{"formula": "YGaV₂O₈", "sg": "I-4, no. 82", "case": "at the lattice parameters of YScV₂O₈", "xc": "r2SCAN", "mean distance to the nearest neighbour [Å]": 1.819, "mean distance from the Ga site to its 8 nearest neighbours [Å]": 2.229}
{"formula": "InGaB2N4", "sg": "Amm2", "xc": "r2SCAN+D3(BJ)-ATM", "static dielectric constant": 17.2}